1. InTe, free-standing 2D crystal, biaxial strain ε∥ = +2%: LDA conduction band minimum below the vacuum level 4.26 eV
2. Bi2Sb4Te9, free-standing 2D crystal, biaxial strain ε∥ = -1%: GGA-PBE conduction band minimum below the vacuum level 4.27 eV
3. GeSe2, sheet, on the lattice of GeS2: HSE conduction band minimum below the vacuum level 3.58 eV
4. HfPtSSe3, free-standing 2D crystal: HSE06@PBE (remark: doubtful) conduction band minimum below the vacuum level 4.65 eV
5. GaTe, sheet, +0.75% biaxial strain in its plane: PBE+D3(BJ) conduction band minimum below the vacuum level 3.82 eV
6. GeS, free-standing 2D crystal, keeping the GeSe lattice: HSE conduction band minimum below the vacuum level 3.27 eV
7. Hf2ZrS2Se4, sheet, +0.75% uniaxial strain in its plane, at right angles to a shortest lattice vector: r2SCAN+rVV10 (remark: doubtful) conduction band minimum below the vacuum level 4.99 eV
8. ZrSnO4, free-standing 2D crystal: LDA conduction band minimum below the vacuum level 5.59 eV
9. SnSb2S2Te2, sheet, +1% biaxial strain in its plane: revPBE (remark: doubtful) conduction band minimum below the vacuum level 4.82 eV
10. GeSb2Te4, free-standing 2D crystal: GGA-PBE (remark: doubtful) conduction band minimum below the vacuum level 4.83 eV
11. AsSbSTe2, free-standing 2D crystal: GGA-PBE (remark: doubtful) conduction band minimum below the vacuum level 5.36 eV
12. HfZrS2Se2, free-standing 2D crystal, biaxial strain ε∥ = -1%: WC conduction band minimum below the vacuum level 5.49 eV
13. GaS, sheet, on the lattice of GaSe: r²SCAN conduction band minimum below the vacuum level 4.61 eV
14. GeSe, free-standing 2D crystal, biaxial strain ε∥ = +1.5%: RPBE conduction band minimum below the vacuum level 3.26 eV
15. ordered WSe1.5Te0.5, free-standing 2D crystal, biaxial strain ε∥ = +1%: HSE (remark: doubtful) conduction band minimum below the vacuum level 3.82 eV
16. SnSSe, free-standing 2D crystal: r2SCAN+rVV10 conduction band minimum below the vacuum level 5.30 eV
17. ZrSnS4, free-standing 2D crystal, +0.8% in-plane uniaxial strain perpendicular to the shortest lattice vector: rev-vdW-DF2 conduction band minimum below the vacuum level 6.58 eV
18. GeI2, free-standing 2D crystal: GGA-PBE conduction band minimum below the vacuum level 3.87 eV
19. Ga2Te2Se, free-standing 2D crystal: GGA-PBEsol conduction band minimum below the vacuum level 4.14 eV
20. WTe2, sheet: GGA-PBE conduction band minimum below the vacuum level 3.54 eV
21. In2SeS, sheet: GGA-PBEsol (remark: doubtful) conduction band minimum below the vacuum level 4.54 eV
22. CaCdCl4, sheet, +3% uniaxial strain in its plane, at right angles to a shortest lattice vector: HSE conduction band minimum below the vacuum level 3.54 eV
23. SnO2, sheet: PBE0@PBE conduction band minimum below the vacuum level 4.98 eV
24. ZrTiP2Cl2, sheet, +2% biaxial strain in its plane: r²SCAN (remark: doubtful) conduction band minimum below the vacuum level 5.66 eV
25. ZrPtS2Se2, free-standing 2D crystal: HSE06@PBE (remark: doubtful) conduction band minimum below the vacuum level 4.60 eV
26. ordered Hf0.5Zr0.5S2, free-standing 2D crystal: LAK conduction band minimum below the vacuum level 5.14 eV
27. ordered W0.5Mo0.5O3, free-standing 2D crystal: r²SCAN (remark: doubtful) conduction band minimum below the vacuum level 7.51 eV
28. Mo3S4Te2, sheet, -0.8% uniaxial strain along a shortest lattice vector: GGA-PBE (remark: doubtful) conduction band minimum below the vacuum level 3.33 eV
29. ScSbTe3, free-standing 2D crystal: HSE (remark: doubtful: the k-points may have missed a band edge, or a crossing of bands) conduction band minimum below the vacuum level 3.25 eV
30. As2Se3, sheet, on the lattice of Sb2Se3: RPBE conduction band minimum below the vacuum level 5.03 eV
31. ordered Mg0.5Cd0.5Cl2, free-standing 2D crystal: GGA-PBE conduction band minimum below the vacuum level 3.81 eV
32. PbO2, free-standing 2D crystal: GGA-PBE conduction band minimum below the vacuum level 6.84 eV